Computed values

In experiments on HfO2 (phase not stated), the density is 10.108 g/cm³ (X-ray diffraction). Within GGA-PBE, rutile HfO2 (space group P42/mnm) is found to have a volumetric mass density of 9.064 g/cc, an avg. NN distance rNN of 2.104 Å, a lattice parameter a of 4.881 Å, a c-axis lattice parameter of 3.238 Å and an average Hf-site bond length (6 nearest neighbors) of 2.105 Å. CoPdGeSi (space group P4mm) was studied in GGA-PBEsol, where its volumetric mass density equals 8.354 g/cc, its avg. NN distance rNN equals 2.380 Å, its lattice parameter a equals 3.242 Å, its c-axis lattice parameter equals 5.033 Å and its average Pd-site bond length (12 nearest neighbors) equals 2.741 Å.